Simulation summary

r²SCAN+rVV10 run on rhombohedral InGaS3 [R3m], orbitals: Ga In S finished: energy of exfoliation = 21.7 meV Å⁻², relative Ga-s weight at the valence band edge of the isolated layer = 0.0 %, Ga p-orbital character of the VBM in the freestanding monolayer = 0.0 %, relative In-s weight at the valence band edge of the isolated layer = 0.0 %, In p-orbital character of the VBM in the freestanding monolayer = 4 %, relative S-s weight at the valence band edge of the isolated layer = 0.0 %